monoclinic Cu2CoSiO5 (C2/m)
functional: r2SCAN+U
theoretical min. direct gap: 1.12 eV